## triclinic MgAl2B28 (P1)
r²SCAN results
VB1–VB2 splitting: 0.07 eV

## TlHg2AlBr4 (P1)
r²SCAN+rVV10 results
VB1–VB2 splitting: 1.03 eV